## Mo2W5Nb (C2/m, No. 12), neutral interstitial H, 24-atom cell
GGA-PBEsol results
near-Fermi-level density of states (DOS, window half-width ≈ 0.4 eV): 0.478 states/eV per atom

## RhZn8 (I4/mmm), (110) surface, 11.5 Å film
vdW-DF-cx results
remark: doubtful: it includes the strain energy of another functional's geometry
surface formation energy: 1.34 J/m^2

## Ga2ZnY3 (P4/mmm, No. 123)
HSE results
calculated electronic band gap: 0.00 eV

## YLaAsSb (R3m, No. 160)
r²SCAN results
near-Fermi-level density of states (DOS, window half-width ≈ 0.4 eV): 0.116 states/eV per atom

## strontium selenite (Pnma, No. 62), (100) slab, 12.5 Å film
HSE results
average distance from each atom to its closest neighbor: 1.876 Å
height difference between the highest and lowest nuclei in the film: 10.86 Å
min. internuclear distance: 1.671 Å

## SrRh6Ge3Si (P-6m2), neutral Ge-on-Rh antisite (12-fold site), 33-atom cell
r²SCAN results
average outward movement of the atoms coordinating the defect site: 0.025 Å
maximum displacement of a host atom from its unrelaxed position: 0.158 Å

## NiTi4C2 (Cmcm, No. 63), Ni-site Fe, 1 in 6
r²SCAN results
lattice parameter a: 3.075 Å
length of lattice vector b: 10.24 Å
lattice constant c: 10.98 Å
mean dopant–neighbour distance over the 6 closest atoms: 2.443 Å
ΔV/V (per-atom volumes): -0.157 %

## SnW3S4Se4 (Pm, No. 6), neutral Se vacancy (site 1 of 4), 24-atom cell, from the pure elements
rVV10 results
formation energy: 0.39 eV